DFT results

[PET-MAD-S 1.6 (machine-learned potential)] C₈Ge₃Sn (space group P3m1): bulk elastic modulus = 194 GPa